CaOBr, sheet by SG4 => CBM depth below vacuum 4.08 eV
Bi2S3(0001) surface (space group No. 167), slab thickness = 12.4 Å by r2SCAN => CBM depth below vacuum 3.41 eV
MgF2, (110) film, ~10 Å thick, outermost F replaced by H by PBEsol => CBM depth below vacuum 2.19 eV
tetragonal perovskite CsSrCl3(100) surface, slab thickness = 3.9 Å by HSE06 => CBM depth below vacuum 1.86 eV
CuZnGaSe3 (space group Cm), (010) surface, 5.9 Å film by r2SCAN => CBM depth below vacuum 4.09 eV
LiInSe2 (space group R-3m), (10-10) surface, 6.7 Å film by mBEEF => CBM depth below vacuum 4.54 eV
CdZn2SSe2 (space group I-4m2), (100) surface, 6.0 Å film by r2SCAN => CBM depth below vacuum 3.75 eV
BiSbSe2Te (space group No. 160), sheet, 1L nanosheet by r2SCAN+D4 => CBM depth below vacuum 4.65 eV
FeTi2O5 (space group Cmcm), (001) surface, 15.0 Å film by HLE16 => CBM depth below vacuum 5.48 eV
HgZnSSe(110) surface (space group No. 17), slab thickness = 12.2 Å by HLE17 => CBM depth below vacuum 5.42 eV
Sn2GeSiO8(010) surface (space group No. 44), slab thickness = 9.7 Å by PBEsol => CBM depth below vacuum 6.27 eV
Rb2CaSn2Se4(010) surface (space group No. 12), slab thickness = 8.3 Å by HSE12 => CBM depth below vacuum 2.68 eV